DFT results

Compound & Symmetry & System & Theory & Result \\
\hline
Ag2W2O7 & P-1 & Cl on O's site, site 2i at 0.17 0.51 0.7 & r²SCAN with HSE06 band edges & number of unpaired spins in charge state +1 0.00; number of unpaired spins in charge state 0 1; number of unpaired spins in charge state -1 0.00 \\
TiNb4 & Fmmm & (111) surface, ending in half a plane of Ti over Nb & r2SCAN meta-GGA & direction-averaged surface stress (tensile positive) 1.6 N/m \\